{"formula": "SrMgPdSi2", "sg": "I-4m2", "case": "(100) facet, t_film = 8.5 Å", "xc": "mBEEF", "remark": "doubtful: it includes the strain energy of another functional's geometry", "surface energy [J/m²]": 1.04}
{"formula": "In2Ga4BP7", "sg": "Cm", "case": "Si substituting for In (SiIn) (site 2 of 2), sublattice concentration 1/4", "xc": "r2SCAN+rVV10", "remark": "doubtful: it includes the strain energy of another functional's geometry", "substitution energy [eV]": 0.84}
{"formula": "Hf2Ti2Mn3Ir", "sg": "Pmmm", "xc": "LDA", "magnetic moment [μB per atom]": 0.07}
{"formula": "La3NiCu3", "sg": "C2/m", "case": "(100) facet, t_film = 10.0 Å", "xc": "PBEsol", "work function [eV]": 3.16}
{"formula": "ZrTaS2Te2", "sg": "P3m1", "xc": "optB88-vdW", "density of states within about 0.4 eV of the Fermi level [states/eV per atom]": 0.488}
{"formula": "Mg3Hf2TaN6", "sg": "C2/m", "case": "neutral Hf vacancy, 36-atom cell", "xc": "r2SCAN", "density of states within about 0.4 eV of the Fermi level [states/eV per atom]": 0.270}
{"formula": "Nb5Se4", "sg": "I4/m", "case": "Ca substituting for Nb (12-fold site), 1 in 15", "xc": "LDA", "density of states within about 0.4 eV of the Fermi level [states/eV per atom]": 0.581}
{"formula": "Ti2TaGe2", "sg": "P4/mbm", "xc": "PBEsol", "density of states within about 0.4 eV of the Fermi level [states/eV per atom]": 0.489}